At the r²SCAN+rVV10 level, non-crystalline Ta<sub>0.58</sub>Bi<sub>0.25</sub>Zn<sub>0.09</sub>Al<sub>0.08</sub>O<sub>2.04</sub> (remark: a learned potential made the glass; this method failed its lab check; its conductivities tend to be low) shows an Allen-Feldman thermal conductivity at 300 K of 0.658 W/m·K and a D<sub>th</sub> at 300 K of 0.292 mm²/s.
According to r²SCAN+rVV10, non-crystalline Sn<sub>0.59</sub>In<sub>0.41</sub>O<sub>x</sub> (remark: a learned potential made the glass; this method failed its lab check; its conductivities tend to be low) has an Allen-Feldman thermal conductivity at 300 K of 0.786 W/m·K and a D<sub>th</sub> at 300 K of 0.322 mm²/s.
At the r²SCAN+rVV10 level, non-crystalline silicon magnesium lanthanum oxynitride (Mg/(Si+Mg+La) = 0.18, La/(Si+Mg+La) = 0.08, N/(N+O) = 0.27) (remark: a learned potential made the glass; this method failed its lab check; its conductivities tend to be low) shows an Allen-Feldman thermal conductivity at 300 K of 0.961 W/m·K and a D<sub>th</sub> at 300 K of 0.474 mm²/s.
According to r²SCAN+rVV10, non-crystalline Ta<sub>0.51</sub>Al<sub>0.26</sub>Ge<sub>0.23</sub>O<sub>2.12</sub> (remark: a learned potential made the glass; this method failed its lab check; its conductivities tend to be low) has an Allen-Feldman thermal conductivity at 300 K of 0.666 W/m·K and a D<sub>th</sub> at 300 K of 0.308 mm²/s.
At the r²SCAN+rVV10 level, non-crystalline In<sub>0.59</sub>Zn<sub>0.41</sub>O<sub>x</sub> (remark: a learned potential made the glass; this method failed its lab check; its conductivities tend to be low) shows an Allen-Feldman thermal conductivity at 300 K of 0.781 W/m·K and a D<sub>th</sub> at 300 K of 0.306 mm²/s.
At the r²SCAN+rVV10 level, non-crystalline In<sub>0.57</sub>Hf<sub>0.24</sub>Zn<sub>0.12</sub>Ga<sub>0.07</sub>O<sub>1.56</sub> (remark: a learned potential made the glass; this method failed its lab check; its conductivities tend to be low) shows an Allen-Feldman thermal conductivity at 300 K of 0.813 W/m·K and a D<sub>th</sub> at 300 K of 0.318 mm²/s.
According to r²SCAN+rVV10, non-crystalline silicon aluminum magnesium zirconium oxynitride (Al/(Si+Al+Mg+Zr) = 0.15, Mg/(Si+Al+Mg+Zr) = 0.13, Zr/(Si+Al+Mg+Zr) = 0.11, N/(N+O) = 0.45) (remark: a learned potential made the glass; this method failed its lab check; its conductivities tend to be low) has an Allen-Feldman thermal conductivity at 300 K of 1.08 W/m·K and a D<sub>th</sub> at 300 K of 0.501 mm²/s.
According to r²SCAN+rVV10, non-crystalline Ta<sub>0.64</sub>Hf<sub>0.36</sub>O<sub>2.32</sub> (remark: a learned potential made the glass; this method failed its lab check; its conductivities tend to be low) has an Allen-Feldman thermal conductivity at 300 K of 0.668 W/m·K and a D<sub>th</sub> at 300 K of 0.301 mm²/s.
At the r²SCAN+rVV10 level, non-crystalline Ge<sub>0.1</sub>Sb<sub>0.25</sub>Te<sub>0.1</sub>Se<sub>0.55</sub> (remark: a learned potential made the glass; this method failed its lab check; its conductivities tend to be low) shows an Allen-Feldman thermal conductivity at 300 K of 0.147 W/m·K and a D<sub>th</sub> at 300 K of 0.116 mm²/s.
According to r²SCAN+rVV10, non-crystalline Si<sub>0.24</sub>Te<sub>0.26</sub>Se<sub>0.5</sub> (remark: a learned potential made the glass; this method failed its lab check; its conductivities tend to be low) has an Allen-Feldman thermal conductivity at 300 K of 0.126 W/m·K and a D<sub>th</sub> at 300 K of 0.110 mm²/s.
According to r²SCAN+rVV10, non-crystalline Al<sub>0.6</sub>Ta<sub>0.4</sub>O<sub>1.9</sub> (remark: a learned potential made the glass; this method failed its lab check; its conductivities tend to be low) has an Allen-Feldman thermal conductivity at 300 K of 0.808 W/m·K and a D<sub>th</sub> at 300 K of 0.360 mm²/s.
At the r²SCAN+rVV10 level, non-crystalline Ge<sub>0.16</sub>As<sub>0.06</sub>Sb<sub>0.1</sub>S<sub>0.68</sub> (remark: a learned potential made the glass; this method failed its lab check; its conductivities tend to be low) shows an Allen-Feldman thermal conductivity at 300 K of 0.171 W/m·K and a D<sub>th</sub> at 300 K of 0.129 mm²/s.
At the r²SCAN+rVV10 level, amorphous Si64Ba36 oxide (remark: a learned potential made the glass; this method failed its lab check; its conductivities tend to be low) shows an Allen-Feldman thermal conductivity at 300 K of 0.534 W/m·K and a D<sub>th</sub> at 300 K of 0.300 mm²/s.
At the r²SCAN+rVV10 level, amorphous Si oxynitride with 23% N (remark: a learned potential made the glass; the cells have voids; this method failed its lab check; its conductivities tend to be low) shows an Allen-Feldman thermal conductivity at 300 K of 1.00 W/m·K and a D<sub>th</sub> at 300 K of 0.562 mm²/s.
According to r²SCAN+rVV10, non-crystalline Sn<sub>0.13</sub>Se<sub>0.87</sub> (remark: a learned potential made the glass; this method failed its lab check; its conductivities tend to be low) has an Allen-Feldman thermal conductivity at 300 K of 0.129 W/m·K and a D<sub>th</sub> at 300 K of 0.102 mm²/s.
At the r²SCAN+rVV10 level, non-crystalline silicon-nitrogen-hydrogen (43 at.% Si, 21 at.% N and 36 at.% H, ρ = 2.066 g/cm³) (remark: a learned potential made the glass; this method failed its lab check; its conductivities tend to be low) shows an Allen-Feldman thermal conductivity at 300 K of 0.584 W/m·K and a D<sub>th</sub> at 300 K of 0.327 mm²/s.
At the r²SCAN+rVV10 level, amorphous Hf52Al31Si17 oxide (remark: a learned potential made the glass; this method failed its lab check; its conductivities tend to be low) shows an Allen-Feldman thermal conductivity at 300 K of 0.794 W/m·K and a D<sub>th</sub> at 300 K of 0.328 mm²/s.
According to r²SCAN+rVV10, non-crystalline Si<sub>0.59</sub>Al<sub>0.31</sub>Ca<sub>0.1</sub>O<sub>1.75</sub> (remark: a learned potential made the glass; this method failed its lab check; its conductivities tend to be low) has an Allen-Feldman thermal conductivity at 300 K of 0.878 W/m·K and a D<sub>th</sub> at 300 K of 0.481 mm²/s.
At the r²SCAN+rVV10 level, non-crystalline In<sub>0.39</sub>Sn<sub>0.39</sub>Zn<sub>0.22</sub>O<sub>x</sub> (remark: a learned potential made the glass; this method failed its lab check; its conductivities tend to be low) shows an Allen-Feldman thermal conductivity at 300 K of 0.807 W/m·K and a D<sub>th</sub> at 300 K of 0.319 mm²/s.
At the r²SCAN+rVV10 level, amorphous Y41Si22Lu21Hf16 oxide (remark: a learned potential made the glass; this method failed its lab check; its conductivities tend to be low) shows an Allen-Feldman thermal conductivity at 300 K of 0.697 W/m·K and a D<sub>th</sub> at 300 K of 0.308 mm²/s.
According to r²SCAN+rVV10, non-crystalline As<sub>0.05</sub>P<sub>0.1</sub>Te<sub>0.5</sub>S<sub>0.35</sub> (remark: a learned potential made the glass; this method failed its lab check; its conductivities tend to be low) has an Allen-Feldman thermal conductivity at 300 K of 0.135 W/m·K and a D<sub>th</sub> at 300 K of 0.110 mm²/s.
According to r²SCAN+rVV10, non-crystalline Ti<sub>0.39</sub>Ta<sub>0.37</sub>Zr<sub>0.24</sub>O<sub>2.19</sub> (remark: a learned potential made the glass; this method failed its lab check; its conductivities tend to be low) has an Allen-Feldman thermal conductivity at 300 K of 0.860 W/m·K and a D<sub>th</sub> at 300 K of 0.355 mm²/s.
According to r²SCAN+rVV10, non-crystalline Si<sub>0.74</sub>Te<sub>0.26</sub>O<sub>2</sub> (remark: a learned potential made the glass; this method failed its lab check; its conductivities tend to be low) has an Allen-Feldman thermal conductivity at 300 K of 0.726 W/m·K and a D<sub>th</sub> at 300 K of 0.399 mm²/s.
At the r²SCAN+rVV10 level, non-crystalline Hf<sub>0.54</sub>Si<sub>0.24</sub>Sr<sub>0.11</sub>Zr<sub>0.11</sub>O<sub>1.89</sub> (remark: a learned potential made the glass; this method failed its lab check; its conductivities tend to be low) shows an Allen-Feldman thermal conductivity at 300 K of 0.682 W/m·K and a D<sub>th</sub> at 300 K of 0.299 mm²/s.